Calculated properties

TiSiO4 [Cmmm]; PBE (remark: doubtful); average ε∞ 5.748; long-wavelength refractive index n∞ averaged over polarisation directions 2.398
rock salt LiCl; PBE; average ε∞ 2.958; long-wavelength refractive index n∞ averaged over polarisation directions 1.720; birefringence Δn (ne − no) 0.000 [experiment: electronic permittivity 2.79 (low temperature), refractive index 1.66 (rocksalt, single crystal)]